Computed values

With DFT (LDA), we obtain for an In atom occupying a Sn lattice site in AgCu2Sn [P-6m2] (1 of 8 replaced) an average DOS within approximately ±0.4 eV of the Fermi level of 0.401 states/eV per atom.
Calculations on LaIrSi3 [I4mm] with rSCAN yield an average DOS within approximately ±0.4 eV of the Fermi level of 0.297 states/eV per atom.